VF4, O substituting for F (1-fold site) in a sheet, 12.5% O by HSE (remark: doubtful) => calculated widest gap near the Fermi level 3.003 eV
AlPdY (space group P31m), Li-on-Pd substitution (Li_{Pd}) (9-fold site), 1/9 substitution by GGA-PBE (remark: doubtful: it includes the strain energy of another functional's geometry) => substitution energy 2.05 eV
CoPd (space group C2/m), (001) surface, 8.7 Å film by r²SCAN => density of states within about 0.2 eV of the Fermi level 0.786 states/eV per atom, spin polarisation near the Fermi level -66.40 %, largest spin moment on one atom 2.166 μB
Si2CGe (space group R3m), neutral C-on-Si antisite (3-fold site), 28-atom cell by r²SCAN => density of states within about 0.4 eV of the Fermi level 0.171 states/eV per atom
ScInSi2O7 (space group C2), neutral Sc interstitial, 33-atom cell by LDA => calculated widest gap near the Fermi level 2.056 eV, calculated gap between filled and empty levels 0.314 eV
rhombohedral Sb (space group R-3m), (0001) surface, 7.4 Å film by GGA-PBEsol => work function 4.46 eV; vs measured: Sb (R-3m): work function = 4.56 eV (approximate, photoelectric threshold)
SnZnS2 (space group R3m), sheet, 2 layers by LDA => hole mass (harmonic mean over directions) 1.978 m_e
monoclinic HfO2 (space group P21/c), (001) surface, 13.1 Å film by GGA-PBE => ionization energy 7.05 eV
Ni2B (space group I4/mcm), (100)-oriented surface, t_film = 7.5 Å by MACE-MPA-0 (machine-learned potential) => surface energy 3.36 J/m2
ZrHf2S5Se (space group Cm) by GGA-PBE (remark: doubtful: it includes the strain energy of another functional's geometry) => energy of formation -1.59 eV/atom
Co2Fe2Mn (space group Immm), (001)-oriented surface, t_film = 18.4 Å by r²SCAN+rVV10 (remark: doubtful) => work function 4.61 eV
InAg3 (space group P-3m1), (10-10)-oriented surface, t_film = 7.8 Å by LDA => surface energy 0.84 J/m2